DFT results

When atomic N adsorbed on bare anatase TiO2(001) (coverage 0.78 per nm²) is calculated with r2SCAN+rVV10 (remark: the real surface's reconstruction is left out; the surface is metastable, as it has a lower form; a bond of the surface opens), the closest bonding distance of adsorbate N to surface Ti is 1.87 Å and the closest bonding distance of adsorbate N to surface O is 1.26 Å. When N2H4 on unpassivated, bare Ti(0001) (associative (non-dissociative) adsorption at 0.84 nm⁻²) is calculated with vdW-DF2 (remark: at best metastable, as a reacted form is lower in r2SCAN+rVV10), the closest bonding distance of adsorbate N to surface Ti is 2.32 Å.